transition-state theory on HSE06-D3(BJ)//r2SCAN+rVV10 predicts that the reaction Si-H* + MoCl5 → Si-Cl* + MoHCl4 on Si(100)-2×1:H, with a single H on every dimer atom (10 Pa gas pressure, 1.18 nm² cell) (remark: r2SCAN+rVV10 missed its lab check on sticking probabilities) has an Arrhenius activation energy of the reaction from the adsorbed state at 250 °C of 0.72 eV, a log10 of the surface reaction rate constant relative to the adsorbed state, k in s⁻¹, T = 250 °C of 5.1, a log10 k<sub>r</sub> (reverse reaction, k<sub>r</sub> in s⁻¹) at 250 °C of 6.1 and a lg of the reactive collision probability at the surface at 250 °C of -2.8.
transition-state theory on rev-vdW-DF2//r2SCAN+rVV10 gives the reaction HfCpCl3 → C5H4Cl3Hf* + H* (by C-H scission; HfCpCl3 = trichloro(cyclopentadienyl)hafnium) at a full inhibitor layer of bis(dimethylamino)dimethylsilane (bound by SiMe2(NMe2)2 → SiC4H12N* + C2H6N*; 1.3 per nm²) on clean tungsten (110) surface (10 Pa gas pressure, 1.48 nm² cell) (remark: not checked against measurements; the inhibitors move aside, over an unknown barrier; with estimated vibrations) an Arrhenius activation energy of the reaction from the adsorbed state at 250 °C of 1.45 eV, a log10 of the surface reaction rate constant relative to the adsorbed state, k in s⁻¹, T = 250 °C of -1.7, a log10 k<sub>r</sub> (reverse reaction, k<sub>r</sub> in s⁻¹) at 250 °C of 5.4 and a lg of the reactive collision probability at the surface at 250 °C of -16.0.
transition-state theory on HSE06-D3(BJ)//r2SCAN+rVV10 predicts that the reaction [C11H19O2]* + Ru(tmm)(CO)3 → [C11H19O2]Ru(tmm)(CO)2* + CO (Ru(tmm)(CO)3 = tricarbonyl(trimethylenemethane)ruthenium) at a full inhibitor layer of 2,2,6,6-tetramethyl-3,5-heptanedione (enol) (bound by Hthd + NH2* → C11H19O2* + NH3; 1.7 per nm²) on a-Si<sub>3</sub>N<sub>4</sub> slab terminated by NH<sub>2</sub> (4.3 nm⁻²) and NH (4.3 nm⁻²) (10 Pa gas pressure, 1.16 nm² cell) (remark: not checked against measurements; an unconfirmed saddle; its edge-sharing tetrahedra may be unusually reactive; one patch of a glass that a learned potential made; the slab has a lower form; with estimated vibrations) has an Arrhenius activation energy of the reaction from the adsorbed state at 250 °C of 2.59 eV, a log10 of the surface reaction rate constant relative to the adsorbed state, k in s⁻¹, T = 250 °C of -11.5, a log10 k<sub>r</sub> (reverse reaction, k<sub>r</sub> in s⁻¹) at 250 °C of 8.2 and a lg of the reactive collision probability at the surface at 250 °C of -25.2.
transition-state theory on rev-vdW-DF2//r2SCAN+rVV10 predicts that the reaction CH3O3S* + H2 → MeSO3H + H* at a full inhibitor layer of methanesulfonic acid (bound by MeSO3H + OH* → CH3SO3* + H2O; 3.4 per nm²) on OH-terminated amorphous SiO<sub>2</sub> (4.1 OH nm⁻²) (10 Pa gas pressure, 1.45 nm² cell) (remark: r2SCAN+rVV10 missed its lab check on layers' densities and losses; one patch of a glass that a learned potential made; the slab has a lower form) has an Arrhenius activation energy of the reaction from the adsorbed state at 250 °C of 1.73 eV, a log10 of the surface reaction rate constant relative to the adsorbed state, k in s⁻¹, T = 250 °C of -6.7, a log10 k<sub>r</sub> (reverse reaction, k<sub>r</sub> in s⁻¹) at 250 °C of 1.5, an Arrhenius desorption energy E<sub>des</sub> of the gaseous product, T = 250 °C of 0.58 eV, a log10 of the desorption rate constant of the gaseous product in s⁻¹ at 250 °C of 11.2 and a lg of the reactive collision probability at the surface at 250 °C of -19.4.
transition-state theory on rev-vdW-DF2//r2SCAN+rVV10 gives the reaction Hf(NMe2)4 → C8H23HfN4* + H* (by C-H scission; Hf(NMe2)4 = tetrakis(dimethylamido)hafnium) at a full inhibitor layer of thiophene (bound by thiophene → C4H3S* + ½ H2; 4.7 per nm²) on clean copper (111) surface (10 Pa gas pressure, 1.48 nm² cell) (remark: not checked against measurements; an unconfirmed saddle; the inhibitors move aside, over an unknown barrier; with estimated vibrations) an Arrhenius activation energy of the reaction from the adsorbed state at 250 °C of 1.95 eV, a log10 of the surface reaction rate constant relative to the adsorbed state, k in s⁻¹, T = 250 °C of -8.9 and a lg of the reactive collision probability at the surface at 250 °C of -24.6.
transition-state theory on ωB97M-V//r2SCAN+rVV10 predicts that the reaction [C6H6N]* + Hf(MeCp)2Me2 → Me* + [C6H6N]Hf(MeCp)2Me (Hf(MeCp)2Me2 = dimethylbis(methylcyclopentadienyl)hafnium) at a full inhibitor layer of aniline (bound by aniline + OH* → C6H6N* + H2O; 4.2 per nm²) on OH-terminated amorphous HfO<sub>2</sub> (6.7 OH nm⁻²) (10 Pa gas pressure, 1.19 nm² cell) (remark: not checked against measurements; a higher saddle may lie on the way; crowded by its periodic images; from a constrained structure, not a true saddle; one patch of a glass that a learned potential made; with estimated vibrations) has an Arrhenius activation energy of the reaction from the adsorbed state at 250 °C of 2.09 eV and a log10 of the surface reaction rate constant relative to the adsorbed state, k in s⁻¹, T = 250 °C of -8.8.
transition-state theory on rev-vdW-DF2//r2SCAN+rVV10 gives the reaction Mo(NtBu)2(NMe2)2 → Mo(NtBu)2(NMe2)* + NMe2* (Mo(NtBu)2(NMe2)2 = bis(tert-butylimido)bis(dimethylamido)molybdenum) at a full inhibitor layer of ethanol (bound by EtOH → C2H5O* + ½ H2; 6.7 per nm²) on clean TiN(100) (10 Pa gas pressure, 1.78 nm² cell) (remark: not checked against measurements; from a constrained structure, not a true saddle; with estimated vibrations) an Arrhenius activation energy of the reaction from the adsorbed state at 250 °C of 4.18 eV, a log10 of the surface reaction rate constant relative to the adsorbed state, k in s⁻¹, T = 250 °C of -31.7 and a lg of the reactive collision probability at the surface at 250 °C of -47.1.
transition-state theory on optB88-vdW//r2SCAN+rVV10 gives the reaction O-H* + Ru(EtCp)2 → O-Ru(EtCp)* + EtCpH (Ru(EtCp)2 = bis(ethylcyclopentadienyl)ruthenium) at a full inhibitor layer of butanal (bound by butanal + H* → C4H9O*; 3.0 per nm²), less one molecule per cell, on hydroxylated m-ZrO<sub>2</sub>(-111), bridging OH coverage 4.5 nm⁻² (10 Pa gas pressure, 1.33 nm² cell) (remark: not checked against measurements; an unconfirmed saddle; with estimated vibrations) an Arrhenius activation energy of the reaction from the adsorbed state at 250 °C of 2.22 eV, a log10 of the surface reaction rate constant relative to the adsorbed state, k in s⁻¹, T = 250 °C of -8.9 and a lg of the reactive collision probability at the surface at 250 °C of -15.4.
transition-state theory on rev-vdW-DF2//r2SCAN+rVV10 predicts that the reaction HfCl4 → HfCl3* + Cl* at a full inhibitor layer of (dimethylamino)trimethylsilane (bound by SiMe3(NMe2) + H* → SiC3H9* + C2H7N; 3.4 per nm²), less one molecule per cell, on OH-terminated amorphous InGaZnO<sub>4</sub> (6.9 OH nm⁻²) (10 Pa gas pressure, 1.16 nm² cell) (remark: not checked against measurements; from a constrained structure, not a true saddle; one patch of a glass that a learned potential made; the slab has a lower form; the top may be a constrained point on the way into the layer; with estimated vibrations) has an Arrhenius activation energy of the reaction from the adsorbed state at 250 °C of 0.26 eV, a log10 of the surface reaction rate constant relative to the adsorbed state, k in s⁻¹, T = 250 °C of 9.6, a log10 k<sub>r</sub> (reverse reaction, k<sub>r</sub> in s⁻¹) at 250 °C of 0.4 and a log10(r<sub>fwd</sub> / s⁻¹) per site at 250 °C, reverse reaction neglected of 0.3.
transition-state theory on optB88-vdW//r2SCAN+rVV10 gives the reaction O-H* + MoOF4 → O-MoOF3* + HF at a full inhibitor layer of bis(dimethylamino)dimethylsilane (bound by SiMe2(NMe2)2 + H* → SiC4H12N* + C2H7N; 1.8 per nm²) on OH-terminated amorphous Al<sub>2</sub>O<sub>3</sub> (7.2 OH nm⁻²) (10 Pa gas pressure, 1.11 nm² cell) (remark: not checked against measurements; a higher saddle may lie on the way; one patch of a glass that a learned potential made; the slab has a lower form; with estimated vibrations) an Arrhenius activation energy of the reaction from the adsorbed state at 400 °C of 0.41 eV, a log10 of the surface reaction rate constant relative to the adsorbed state, k in s⁻¹, T = 400 °C of 10.2, a log10 k<sub>r</sub> (reverse reaction, k<sub>r</sub> in s⁻¹) at 400 °C of 10.4 and a lg of the reactive collision probability at the surface at 400 °C of 0.0.
transition-state theory on r2SCAN+rVV10 predicts that the reaction EtOH → OEt* + H* (by O-H scission; EtOH = ethanol) on clean cobalt (0001) surface (10 Pa gas pressure, 0.84 nm² cell) (remark: this method missed its lab check on sticking probabilities; with estimated vibrations) has an Arrhenius activation energy of the reaction from the adsorbed state at 250 °C of 0.72 eV, a log10 of the frequency factor for reaction of the adsorbed molecule in s⁻¹ at 250 °C of 12.8, a log10 of the surface reaction rate constant relative to the adsorbed state, k in s⁻¹, T = 250 °C of 5.9, a log10 k<sub>r</sub> (reverse reaction, k<sub>r</sub> in s⁻¹) at 250 °C of -2.8 and a lg of the reactive collision probability at the surface at 250 °C of -3.7.
transition-state theory on r2SCAN+rVV10 predicts that the reaction O-H* + HfCp(NMe2)3 → O-Hf(C5H5)(NMe2)2* + HNMe2 (HfCp(NMe2)3 = (cyclopentadienyl)tris(dimethylamido)hafnium) on a-Si<sub>2</sub>N<sub>2</sub>O with NH<sub>2</sub>, OH and NH surface densities of 1.7, 3.4 and 3.4 nm⁻² (10 Pa gas pressure, 1.18 nm² cell) (remark: this method missed its lab check on sticking probabilities; its edge-sharing tetrahedra may be unusually reactive; one patch of a glass that a learned potential made; the slab has a lower form) has an Arrhenius activation energy of the reaction from the adsorbed state at 250 °C of 0.04 eV, a log10 of the frequency factor for reaction of the adsorbed molecule in s⁻¹ at 250 °C of 12.6, a log10 of the surface reaction rate constant relative to the adsorbed state, k in s⁻¹, T = 250 °C of 12.1, a log10 k<sub>r</sub> (reverse reaction, k<sub>r</sub> in s⁻¹) at 250 °C of 6.4 and a lg of the reactive collision probability at the surface at 250 °C of 0.0.